[r2SCAN] Ba₂AgSbO₆ in I4/m, tetragonal, -1.2% uniaxial strain along [001]: electron band mass = 2.30 mₑ
[HSE06] monoclinic Ga₂S₃, +1.2% biaxial strain in the (001) plane: electron band mass = 0.28 mₑ